DFT results

Calculations on a gain peak (mostly the rock of CH3 bonded to C) in the infrared difference spectrum (after less before, reacting groups only, field normal to the surface, 20 cm-1 line width) of the step O-AlMe(OiPr)* + H2O → O-Al(OH)(OiPr)* + CH4 (earlier: AlMe2(OiPr) monomer binds at O-H and loses Me as CH4) on amorphous InGaZnO4 with 6.9 OH/nm² (1.2 nm² cell) with r2SCAN+rVV10 (remark: not checked against measurements; one small patch, and a learned potential made the glass; the product may have lower forms) yield an increase in infrared intensity per cell (equivalent single line of the same height) of 6.2 km/mol. Calculations on a Ti atom (bonded to 4 O, and to O of the surface) of intact adsorbed Ti(OMe)4 on hydroxyl-covered (0001) face of alpha-Al2O3 bearing 15.3 bridged OH groups per square nanometre (coverage 0.73 per nm²) with r2SCAN on r2SCAN+rVV10 geometries (remark: less sure, as electrons probably drifted into a level that the hole pulls down) yield a net Bader charge of the core-ionized titanium atom, core-hole charge included of 2.02 e and a number of electrons gained by the adsorbate on core-hole formation from Bader analysis, which overestimates the charge transfer of 0.30. Calculations on a Ga atom (with a share of the trapped electrons; neighbours O at 1.86, 1.93 and 2.08 Å; nearest metal Ga at 2.42 Å; 3.12 Å from the defect) at an O vacancy holding one H (charge -1; as H on metal; the missing O was bonded to 2 Ga; nearest metals Ga at 1.9 Å, Ga at 2.3 Å, Zn at 2.6 Å, Ga at 2.9 Å and Zn at 3.0 Å) in non-crystalline In–Ga–Zn oxide with [In]:[Ga]:[Zn] = 1:4:1 with DFT-r2SCAN (remark: such values missed their lab check; a learned potential made the glass; metals trap two of the electrons, and in HSE06 such forms are almost never as stable as charge +1) yield a ⁷¹Ga NMR quadrupolar coupling parameter C_Q of 35.2 MHz and an electric field gradient asymmetry parameter of 0.34. Calculations on the etch reaction InF3(s) + 2 CH3SH(g) → InF(SCH3)2(g) + 2 HF(g) of bulk InF3 in R-3c with ωB97M-V//r2SCAN+rVV10 (remark: only r2SCAN+rVV10 has a lab check's verdict) yield an overall ΔE per removed atom of 2.67 eV. Calculations on Nb interstitial in hydrogenated amorphous silicon nitride (a-SiN:H, 20 at.% H) (charge 0, mean over cells) with r2SCAN+rVV10 on r2SCAN geometries (remark: not checked against measurements; the glass is a bond-switching model; a lower path may be missing; charge or spin leaves the guest in some cells) yield a migration barrier over 10 Å from the lowest-energy site of 3.82 eV. With PBEsol on r2SCAN geometries, we obtain for Sb diffusion via vacancies in HfC in Fm-3m (on Hf's site, paired with a vacancy of Hf) (remark: not checked against measurements) a solute–vacancy binding energy (positive = attractive) of 2.69 eV. Calculations on a supported Cu_6 cluster on bare IrO2(110) (unreacted with the surface) with DFT-PBEsol (remark: the same calculation in r2SCAN+rVV10 missed its lab check; the thin slab distorts) yield an energy change on going from the flat-lying to the heaped or upright form of 0.47 eV. Calculations on wurtzite ZnS doped with 16.7% Mg on the cation sites (stress-free, one quasi-random Zn40Mg8S48 cell) with DFT-PBEsol (remark: not checked against measurements) yield an a-axis length of 3.821 Å and a lattice parameter c of 6.251 Å. Calculations on a Cl atom (bonded to 2 Cu of the surface) of the adsorbed product of the step MoCl5 → MoCl4* + Cl* on adsorbate-free Cu(110) (coverage 0.93 per nm²) with r2SCAN ΔSCF on r2SCAN+rVV10 geometries (remark: not checked against measurements; the product may have lower forms) yield a BE(Cl 2p3/2) + Φ(adsorbate-free surface) − BE(Cl 2p3/2, Cl bonded to H in HCl gas) of -4.90 eV, a Cl 2p3/2 BE shift, initial-state part (adsorbate-free surface WF added, reference: Cl bonded to H in gas-phase HCl) of -0.83 eV and a Cl 2p3/2 BE shift due to final-state effects, referenced to Cl bound to H in HCl vapor (WF of the adsorbate-free surface added to the BE) of -4.07 eV. Calculations on GaN(10-10) with one NH2 on each top Ga and one H on each top N, after 2.0 NH2 per nm² are replaced by Br (0.99 nm² cell) with r2SCAN+rVV10 (remark: from a provisional projection) yield a mean ICOHP of the intact Ga–N back bonds before modification, for surface Ga bonded to 1 Br of the added atoms of -5.46 eV and a mean ICOHP per intact Ga–N back bond in the modified surface, surface Ga carrying 1 added Br of -5.71 eV. With r2SCAN-D4/SMD//B3LYP-D4, we obtain for HF-induced splitting of Ti(OH)3-OTi(OH)3 (TiO2 model cluster) at its Ti–O bond under aqueous conditions (3 further explicit waters, etchant at 1 mol/L, a path on which the metal first binds the new group) (remark: this method missed its lab check; includes the metal's uptake of water; the metal may hold too few waters; forms with a further bridge, which can be much lower, were left out) a ΔG(separated reactants → reactant complex) at 25 °C of -12.4 kJ mol⁻¹, an activation free energy ΔG‡ from the isolated reactants to TS1 at 25 °C (H transfer with formation of the Ti-F bond) of 0.2 kJ mol⁻¹, a Gibbs free energy of the intermediate (bond intact, new non-water ligand on the metal) relative to the separated reactants at 25 °C of -44.5 kJ mol⁻¹, a ΔG(isolated reactants → transition state 2) for cleavage of the Ti–O bond at 25 °C of 10.1 kJ mol⁻¹ and a relative Gibbs energy of the post-reaction complex (25 °C, separated reactants as zero) of -1.7 kJ mol⁻¹. With HSE06 on r2SCAN geometries, we obtain for a Ga atom (bonded to 4 O; 3.75 Å from the defect) at interstitial H (charge -1; as H on metal; nearest metals Ga at 1.6 Å, Ga at 2.3 Å, Ga at 2.4 Å, Ga at 2.8 Å and Ga at 3.0 Å) in non-crystalline In-Ga oxide of metal composition In:Ga = 1:5 (remark: such values missed their lab check; a learned potential made the glass; usually not the lowest form at this charge) a ⁷¹Ga NMR quadrupolar coupling parameter C_Q of -21.8 MHz.